With r²SCAN+SOC, we obtain for the point defect $\mathrm{Zr_{Ca}}$ in ordered Ba$_{0.5}$Sr$_{0.25}$Ca$_{0.25}$ (space group F$\bar{4}$3m) (1 in 8) a substitution energy of 2.3 eV.
With r²SCAN+rVV10, we obtain for the point defect $\mathrm{Mn_{Ni}}$ in Ti$_{2}$Ni$_{2}$Zn$_{3}$ (space group R$\bar{3}$m) (1 in 8) a substitution energy of 1.5 eV.
With DFT-HSE06, we obtain for the point defect $\mathrm{F_{B}}$ in AlB$_{2}$ (space group P6/mmm) (1 in 36) (remark: doubtful) a substitution energy of 1.5 eV.
With DFT-HSE06, we obtain for the point defect $\mathrm{Si_{Ga}}$ (10-fold site) in La$_{3}$Ga$_{3}$Al$_{8}$ (space group Immm) (1 in 9) a substitution energy of 0.5 eV.
With r²SCAN+rVV10+SOC, we obtain for Nb-site vanadium in NbReS$_{4}$ (space group P$\bar{1}$) (1 in 6) (remark: doubtful: it includes the strain energy of another functional's geometry) a substitution energy of 0.4 eV.
With DFT-PBEsol, we obtain for the point defect $\mathrm{Cl_{B}}$ (site 2 of 2) in rhombohedral MoB$_{2}$ (1 in 16) a substitution energy of 9.0 eV.
With OFR2, we obtain for the point defect $\mathrm{Pb_{Ga}}$ in Zr$_{6}$FeGa$_{2}$ (space group P$\bar{6}$2m) (1 in 6) (remark: doubtful: it includes the strain energy of another functional's geometry) a substitution energy of 0.5 eV.
With SCAN+rVV10, we obtain for the point defect $\mathrm{La_{Ba}}$ (10-fold site) in Ba$_{3}$VO$_{5}$ (space group I4/mcm) (1 in 12) (remark: doubtful: it includes the strain energy of another functional's geometry) a substitution energy of 0.3 eV.
With DFT-PBEsol, we obtain for the point defect $\mathrm{C_{N}}$ in Ca$_{2}$BeN$_{2}$ (space group I4/mmm) (1 in 10) a substitution energy of 4.0 eV.
With DFT-r2SCAN, we obtain for Al substituting for Si in SiGeO4 (space group Cmmm) (1 in 4) (remark: doubtful: it includes the strain energy of another functional's geometry) a substitution energy of 0.9 eV.
Calculations on the point defect $\mathrm{Hf_{Sn}}$ in stannite Cu$_{2}$CdSnSe$_{4}$ (space group I$\bar{4}$2m) (1 in 4) with WC (remark: doubtful: it includes the strain energy of another functional's geometry) yield a substitution energy of -1.9 eV.
With DFT-HSE06, we obtain for the point defect $\mathrm{Zn_{Ga}}$ (site 2 of 2) in BaGa$_{4}$O$_{7}$ (space group Pmn2$_{1}$) (1 in 16) a substitution energy of 3.5 eV.
With vdW-DF3-opt1, we obtain for Cd substituting for Te in hexagonal GaTe (space group P63/mmc) (1 in 16) a substitution energy of 2.0 eV.
With DFT-PBEsol, we obtain for the point defect $\mathrm{P_{O}}$ in spinel ZnGa$_{2}$O$_{4}$ (space group Fd$\bar{3}$m) (1 in 16) a substitution energy of 6.3 eV.
With DFT-HSE06, we obtain for the point defect $\mathrm{Te_{At}}$ (site 1 of 4) in CdAt$_{3}$ (space group C2) (1 in 24) (remark: doubtful: it includes the strain energy of another functional's geometry) a substitution energy of 1.9 eV.
Calculations on the point defect $\mathrm{Br_{I}}$ in Fr$_{2}$YInI$_{6}$ (space group Fm$\bar{3}$m) (1 in 24) with DFT-PBEsol yield a substitution energy of -0.5 eV.
Calculations on the point defect $\mathrm{Ir_{Co}}$ in full-Heusler MnCo$_{2}$Al (1 in 16) with BEEF-vdW yield a substitution energy of -0.5 eV.
With MACE-MPA-0 (machine-learned potential), we obtain for the point defect $\mathrm{Sn_{In}}$ in In$_{4}$PAsSb$_{2}$ (space group I$\bar{4}$2m) (1 in 16) a substitution energy of 0.6 eV.
With DFT-PBEsol, we obtain for the point defect $\mathrm{Ga_{In}}$ in fluorite-type PtIn$_{2}$ (1 in 16) a substitution energy of 0.1 eV.
With DFT-HSE06, we obtain for the point defect $\mathrm{Mn_{Zr}}$ in β-ZrSi (space group Cmcm) (1 in 12) a substitution energy of 2.5 eV.
Calculations on the point defect $\mathrm{Sr_{Cs}}$ in CsCaHF$_{2}$ (space group P4/mmm) (1 in 8) with DFT (LDA) (remark: doubtful: it includes the strain energy of another functional's geometry) yield a substitution energy of 1.6 eV.
Calculations on the point defect $\mathrm{Nb_{Ta}}$ in TiTa$_{2}$B$_{4}$ (space group Immm) (1 in 10) with DFT-r2SCAN yield a substitution energy of 0.1 eV.
Calculations on the point defect $\mathrm{Nb_{Ti}}$ (site 1 of 3) in Ti$_{3}$TaAl$_{8}$ (space group Amm2) (1 in 9) with N12 yield a substitution energy of 0.2 eV.
Calculations on the point defect $\mathrm{Ba_{La}}$ in SrLa$_{2}$S$_{2}$F$_{4}$ (space group I4/mmm) (1 in 10) with DFT-r2SCAN yield a substitution energy of 2.8 eV.